First-principles data

Formula, Symmetry, System, Theory, Result
HfRu2Cu, P4/mmm, at 4 GPa, GGA-PBEsol, DOS near E_F (about ±0.2 eV) 1.104 states/eV per atom; average electron speed at the Fermi level 3.421 10⁵ m/s
Li4HF3, Pm-3m, +0.75% uniaxial strain along [111], WC, volume per atom 8.2 Å3/atom